formula; space group; case; functional; result
NbSnS2Se2; Cm, No. 8; two-dimensional structure, layer count 2; PW91; mean density of states in a window of roughly ±0.2 eV centred on EF 0.429 states/eV per atom
Na2Li2TeSe (11-20) surface; R3m, No. 160; 4.7 Å thick; r2SCAN+D3(BJ); calculated direct gap Eg,dir 2.979 eV